GGA-PBE run on AgCuHgI₄ [P222] finished: hole eff. mass (directional harmonic avg.) = 0.584 m0
GGA-PBE run on Lu₃CuS₃Te₂ [P6̄2m], +1.5% equibiaxial strain in (101̄0) (remark: doubtful) finished: hole eff. mass (directional harmonic avg.) = 1.379 m0
r2SCAN meta-GGA run on Na3SbSeS3 [R3m], -0.75% biaxial strain in the (0001) plane finished: hole eff. mass (directional harmonic avg.) = 0.936 m0, strain-induced change in total energy = 0.346 meV per atom, ⟨σ_∥⟩ (tension positive) = -0.310 GPa
rVV10 run on In4AlP5 [Imm2], -2.4% biaxial strain in the (100) plane finished: hole eff. mass (directional harmonic avg.) = 0.168 m0
GGA-PBE run on cubic WO₃ (remark: doubtful) finished: hole eff. mass (directional harmonic avg.) = 1.734 m0
PBE+D3 run on K2S3 [Cmc21] finished: hole eff. mass (directional harmonic avg.) = 2.704 m0
GGA-PBE run on Ga₂LuAlO₆ [R3], uniaxial [0001] strain of +2% finished: hole eff. mass (directional harmonic avg.) = 2.142 m0, strain-induced change in total energy = 2.733 meV per atom, uniaxial stress (tension positive) = 4.307 GPa
GGA-PBE run on ordered Ge₀.₅Si₀.₅O₂ [P2₁], -0.75% equibiaxial strain in (001) (remark: doubtful) finished: hole eff. mass (directional harmonic avg.) = 2.857 m0
GGA-PBE run on ordered Ga₀.₈₇₅Al₀.₁₂₅As [Cm], -2% equibiaxial strain in (100) finished: hole eff. mass (directional harmonic avg.) = 0.079 m0, ⟨σ_∥⟩ (tension positive) = -3.179 GPa
GGA-PBE run on Sr7CaTi8O24 [Pm-3m], +1% biaxial strain in the (111) plane finished: hole eff. mass (directional harmonic avg.) = 1.211 m0, strain-induced change in total energy = 2.389 meV per atom, ⟨σ_∥⟩ (tension positive) = 3.357 GPa
DFT-LDA run on Na₂HgO₂ [I4/mmm] (remark: doubtful) finished: hole eff. mass (directional harmonic avg.) = 1.714 m0
GGA-PBE run on CSi₃O₈ [Cmmm] finished: hole eff. mass (directional harmonic avg.) = 1.466 m0